As measured, SrY2S4 (orthorhombic, Pnma) has a band gap of 3.1 eV. Calculations on SrY2S4 in Cmcm with HSE06 yield a theoretical band gap of 2.24 eV.